First-principles data

Calculations on free-standing 2H-WSe2 monolayer with Ta at the Se site with r²SCAN+rVV10 (remark: not checked against measurements) yield a neutral formation energy relative to bcc tantalum and solid selenium of 5.06 eV.
Calculations on free-standing 2H-MoSe2 monolayer with Ru at the Se site with r²SCAN+rVV10 (remark: a lower bound, as the guest's own compounds aren't counted; not checked against measurements) yield an E^f[D^0] at the Mo-rich limit, with hcp Ru as the Ru reservoir of 3.58 eV and an E^f[D^0] at the Se-rich limit, with hcp Ru as the Ru reservoir of 4.61 eV.
Calculations on substitutional Cd on the B site next to V_N in suspended monolayer h-BN with r²SCAN+rVV10 (remark: depends on the cell's size; not checked against measurements) yield a formation energy when neutral (from hcp Cd, α-B and N2 gas) of 9.46 eV.
Calculations on free-standing single layer of 1T-SnSe2 with one adsorbed nitrogen atom with rev-vdW-DF2 (remark: the same atoms are lower as another defect; not checked against measurements) yield a formation enthalpy of the neutral defect with respect to N2(g) of 2.57 eV.
Calculations on Sb_Se point defect in suspended monolayer GaSe with rev-vdW-DF2 (remark: not checked against measurements) yield a neutral defect formation energy (solid antimony and solid selenium references) of 2.16 eV.
Calculations on Nb interstitial within a freestanding 2H-MoS2 monolayer with r²SCAN+rVV10 (remark: the same atoms are lower as another defect; not checked against measurements) yield a defect formation energy in the neutral charge state, with the Nb chemical potential set by bcc Nb of 4.15 eV.
With HSE06, we obtain for free-standing 2H-MoTe2 monolayer with Fe at the Te site (remark: a hybrid suits the metal reservoir poorly; not checked against measurements) a neutral formation energy relative to bcc iron and solid tellurium of 2.65 eV.
Calculations on NH3 on S's site in free-standing monolayer 2H-WS2 with HSE06 (remark: the same atoms are lower as another defect; not checked against measurements) yield a formation energy when neutral (from N2 gas, H2 gas and α-S) of 2.25 eV.
Calculations on isolated tin adatom on an unsupported phosphorene monolayer with rev-vdW-DF2 (remark: not checked against measurements) yield an E_f (q = 0) vs. α-Sn of 1.26 eV.
With HSE06, we obtain for Ni substituting for S in free-standing monolayer 1T-SnS2 (remark: the same atoms are lower as another defect; a hybrid suits the metal reservoir poorly; not checked against measurements) an E_form (neutral) w.r.t. fcc Ni and α-S of 2.51 eV.